Calculated properties

- InAs (indium monoarsenide) [F4̄3m, #216]: hybrid DFT (HSE06) (remark: a coarse k-mesh leaves it low) relative permittivity (electronic part) 10.7; vs lab value: electronic permittivity 12.3 (cubic)
- MgGeP2 [I-42d]: DFT (r2SCAN) (remark: a coarse k-mesh leaves it low) relative permittivity (electronic part) 8.0
- ZnSnP₂ (zinc tin diphosphide) [I4̄2d, #122]: DFT (r2SCAN) (remark: a coarse k-mesh leaves it low) relative permittivity (electronic part) 9.9; vs lab value: electronic permittivity 8.08 (chalcopyrite, 300 K)
- AgI (silver monoiodide) [F4̄3m, #216]: DFT (r2SCAN) (remark: a coarse k-mesh leaves it low) relative permittivity (electronic part) 4.7; vs lab value: electronic permittivity 4.9 (zincblende)
- WSe₂ (tungsten(IV) selenide) [P6₃/mmc, #194]: DFT (r2SCAN) (remark: a coarse k-mesh leaves it low) relative permittivity (electronic part) 14.4
- Al₂O₃ (aluminum(III) oxide) [R3̄c, #167]: DFT (r2SCAN) (remark: a coarse k-mesh leaves it low) relative permittivity (electronic part) 3.1; vs lab value: electronic permittivity 3.1 (single crystal, 300 K)
- ZnGeN₂ (zinc germanium dinitride) [Pna2₁, #33]: DFT (r2SCAN) (remark: a coarse k-mesh leaves it low) relative permittivity (electronic part) 5.4